Computed values

| Formula | Case | Method | Remark | Average bond length of NH3 bonded to 1 cation on the surface with the lower vacuum level [Å] | Average Bader charge of NH3 bonded to 1 cation on the surface with the lower vacuum level [e] | Mean bond length of oxygen with 2 cation neighbours on the face of lower vacuum level E_vac [Å] | Average Bader charge QB of oxygen with 2 neighbouring cations at the face where the vacuum level is lower [e] | Mean bond length of oxygen with 3 cation neighbours on the face of lower vacuum level E_vac [Å] | Average Bader charge QB of oxygen with 3 neighbouring cations at the face where the vacuum level is lower [e] |
|---|---|---|---|---|---|---|---|---|---|
| M-phase (P21/c) Hf0.5Zr0.5O2 (110) film with 8 layers of metal ions and vacuum on both sides | interleaved Hf and Zr planes, top and bottom surfaces each with 1 NH3 adsorbed per 38 Å² cell | r2SCAN+rVV10 | not checked against measurements; sensitive to the arrangement of H | 2.33 | 0.06 | 2.02 | -1.28 | 2.11 | -1.32 |